Compound	Space group	System	Method	Result	experimental value
Cu8GeS6	Pmn21	-	r2SCAN meta-GGA	E<sub>f</sub> -0.24 eV per atom	formation enthalpy -425.9 kJ/mol, or -0.2943 eV/atom (α, 298 K, EMF)
wurtzite GaN	P6<sub>3</sub>mc	temperature: 300, grain: 20	Boltzmann equation in PET-MAD, on a structure that the potential relaxed and DFT didn't	direction-averaged κ<sub>L</sub> for 20 nm grains at room temperature from the phonon BTE with an MLIP 21.06 W/mK	-